Computed values

At the r2SCAN level, TiCu3Ni2 [R3m] shows an electronic density of states near the Fermi level (within about 0.4 eV) of 0.632 states/eV per atom, a shear modulus (VRH average) of 73.63 GPa, a VRH-averaged elastic modulus E of 194.4 GPa, an E_mix (ref. TiCu5 and TiNi5, both F-43m) of 12.25 meV per atom, a Poisson's ratio from the Hill-averaged bulk and shear moduli of 0.320 and a longitudinal acoustic velocity (polycrystalline average) of 5.820 km s⁻¹.
According to MS-PBEl, InAl2PSb2 [Imm2] has an atomic volume of 28.4 A^3/atom.